Calculated properties

compound, symmetry, system, theory, mean atomic volume [Å³ per atom]
CdPbHg2Se4, "P3m1, no. 156", 1:1 superlattice, SevenNet-l3i5 (machine-learned potential), 32.8
LaScTa2O8, I-4, -, SevenNet-l3i5 (machine-learned potential), 12.8
WReSe4, "P-6m2, no. 187", -, LDA, 19.2
IrPt, P-6m2, 3 + 3 superlattice, PBE, 15.1